Computed values

alpha-gallium mononitride, complex formed by substitutional Sn on the Ga site and a vacant Ga site, charge 0, spin 1, about Cs symmetry, nucleus: Ga with 4 N at 1.88 to 1.97 Å, 3.86 Å from the atom with the most spin
functional: HSE06 hybrid DFT
remark: the isotropic part lacks core polarization
⁶⁹Ga principal hyperfine coupling constant (smallest in magnitude): -4.93 MHz
gallium-69 hyperfine parameter along the principal axis of second-strongest coupling: -5.40 MHz
⁶⁹Ga principal hyperfine coupling constant (largest in magnitude): -5.57 MHz

zinc-blende GaAs (space group F-43m), Se on As's site next to a vacancy of Ga, charge 0, spin 1, about Cs symmetry, nucleus: Ga with 4 As at 2.44 to 2.47 Å, 2.44 Å from the atom with the most spin, mean of 2 alike
functional: HSE06 hybrid DFT
remark: the ground state is unsure; the isotropic part lacks core polarization
⁶⁹Ga principal hyperfine coupling constant (smallest in magnitude): -22.1 MHz
gallium-69 hyperfine parameter along the principal axis of second-strongest coupling: -27.4 MHz
⁶⁹Ga principal hyperfine coupling constant (largest in magnitude): -29.0 MHz